[DFT-PBEsol] WMoS3Se, As_S center (site 2 of 3) in a sheet, 5.56% As-doped (remark: doubtful): work function = 5.47 eV
[DFT-HSE06] (11-20) BaSrBiAt surface [R3m], 10.0 Å thick: ionization energy = 3.76 eV
[DFT (LDA)] (001) MgY4Te5 surface [I4/m], 9.1 Å thick: density of states within about 0.2 eV of the Fermi level = 0.611 states/eV per atom
[DFT (LDA)] (100) ordered In0.6Al0.4Sb surface [I-4m2], 9.0 Å thick: electron affinity = 4.06 eV